DFT results

The point defect V_{S}⁰ in orthorhombic InAsS₃ in Cmc2₁, #36 (sulfur-rich environment) was studied in HSE06+D3, where its formation enthalpy equals 2.12 eV. monoclinic Li₂NiSnO₄ in P2/m, #10 was studied in HSE, where its highest magnetic moment on any atom equals 1.70 Bohr magnetons, its saturation magnetisation μ_0M_s equals 0.00 T and its energy advantage of parallel spin alignment over the best alternative arrangement equals -3 meV per magnetic atom. Within r2SCAN+U, rhombohedral AlVO₃ in R3̄, #148 (remark: the magnetic order is undecided) is found to have a total magnetic moment per atom of 0.00 Bohr magnetons per atom. Ca4Ir8P7 in P21/m was studied in r²SCAN, where its shear modulus equals 66 GPa and its tensile modulus equals 176 GPa.